First-principles data

PBEsol on rescaled r2SCAN geometries run on IrAl (space group Pm-3m), interstitial Ar, most stable site, Ar next to 4 Al and 2 Ir, Ar taken from Ar gas (remark: not checked against measurements; the real crystal is probably full of vacancies, unlike this ideal one; the small cell strains the interstitial, raising its energy) finished: E_sol (no ZPE) = 14.02 eV, energy of solution corrected for zero-point vibrations using r2SCAN frequencies = 14.08 eV
RPBE on r2SCAN geometries run on TiN (titanium(III) nitride) (space group Fm-3m), Cr at an interstitial site (remark: not checked against measurements) finished: dissolution energy of Cr, referenced to bulk Cr = 7.21 eV
DFT-r2SCAN run on IrSi (iridium monosilicide) (space group Pnma), Ir-site Cu (remark: not checked against measurements) finished: heat of solution of copper (references: bulk Cu and bulk Ir) = 0.81 eV
optB86b-vdW on r2SCAN geometries run on ZrSi2 (zirconium disilicide) (space group Cmcm), Si-site Y, most favorable crystallographically distinct site, rich conditions limited only by the pure elements or spontaneous vacancies, no other intermetallics or compounds included (remark: not checked against measurements) finished: heat of solution of bulk yttrium at the Zr-rich limit = 0.84 eV, heat of solution of bulk yttrium at the Si-rich limit = 1.85 eV
DFT-r2SCAN run on Mo3Al (space group Pm-3n), Cr on Mo's site, rich limits set by the pure elements or spontaneous vacancies, ignoring other compounds (remark: not checked against measurements) finished: heat of solution of bulk chromium at the Mo-rich limit = 0.75 eV, heat of solution of bulk chromium at the Al-rich limit = 0.41 eV
optB86b-vdW on r2SCAN geometries run on V2AlC (vanadium aluminium carbide) (space group P6_3/mmc), C-site Sb (remark: not checked against measurements) finished: defect formation energy of dissolved Sb, carbon chemical potential from diamond, Sb from its bulk = 8.20 eV
r2SCAN+rVV10 on rescaled r2SCAN geometries run on WSi2 (tungsten silicide) (space group I4/mmm), N at a vacancy trap on the Si sublattice, 1 Si and 4 W around the N atom, energy to form the vacancy counted, N2 gas as the N source, removed Si placed in a pure Si reservoir (remark: not checked against measurements; vacancy energies converge slowly with the cell's size in this crystal) finished: E_sol (no ZPE) = 3.30 eV, energy of solution corrected for zero-point vibrations using r2SCAN frequencies = 3.31 eV
RPBE on r2SCAN geometries run on NbN (niobium(III) nitride) (space group P-6m2), Nb-site K, chemical potentials bounded by the elemental phases or spontaneous vacancy formation, competing compounds not considered (remark: not checked against measurements; a structure wasn't relaxed in its final electronic state) finished: heat of solution of bulk potassium at the Nb-rich limit = 6.67 eV, heat of solution of bulk potassium at the N-rich limit = 4.76 eV
RPBE on r2SCAN geometries run on Nb4N3 (space group I4/mmm), Nb-site Cr, lowest-energy inequivalent site (remark: not checked against measurements) finished: heat of solution of chromium (references: bulk Cr and bulk Nb) = 1.34 eV
PBEsol on r2SCAN geometries run on Co interstitial in a-AlN, q = -1, E_F = E_g/2 above the VBM, average of the lowest-energy sites of all cells (remark: not checked against measurements; a learned potential made the glass; this method may prefer other sites) finished: dissolution energy relative to bulk Co = 2.60 eV, incorporation energy relative to an isolated Co atom = -3.22 eV
optB86b-vdW on r2SCAN geometries run on TaN (tantalum(III) nitride) (space group P-62m), Fe at an interstitial site (remark: not checked against measurements; may not be converged with the cell's size) finished: dissolution energy of Fe, referenced to bulk Fe = 5.88 eV
RPBE on rescaled r2SCAN geometries run on Ni2Al3 (space group P-3m1), Br at a vacancy trap on the Al sublattice, energetically preferred Al site, Br adjacent to 5 Ni and 3 Al, includes forming the vacancy, Br2 gas as the bromine source, removed atom going to pure aluminum (remark: not checked against measurements) finished: E_sol (no ZPE) = 3.14 eV, energy of solution corrected for zero-point vibrations using r2SCAN frequencies = 3.15 eV
RPBE on r2SCAN geometries run on VN (vanadium(III) nitride) (space group P-6m2), vanadium-site Ni, chemical potentials bounded by the elemental phases or spontaneous vacancy formation, competing compounds not considered (remark: not checked against measurements) finished: heat of solution of bulk nickel at the V-rich limit = 3.73 eV, heat of solution of bulk nickel at the N-rich limit = 1.79 eV
PBEsol on rescaled r2SCAN geometries run on Ru (elemental ruthenium) (space group P6_3/mmc), bound vacancy–sulfur pair, S neighboring 9 Ru, incl. vacancy formation, μ_S from S2(g) (remark: not checked against measurements) finished: E_sol (no ZPE) = 0.85 eV, energy of solution corrected for zero-point vibrations using r2SCAN frequencies = 0.86 eV
DFT-r2SCAN run on W (wolfram) (space group Pm-3n), He at an interstitial site, He dissolved from He gas into its most stable position, adjacent to 4 W (remark: not checked against measurements) finished: E_sol (no ZPE) = 5.74 eV, heat of solution with zero-point correction = 5.83 eV
DFT-r2SCAN run on MoP (space group P-6m2), Os on Mo's site (remark: not checked against measurements) finished: heat of solution of osmium (references: bulk Os and bulk Mo) = 1.48 eV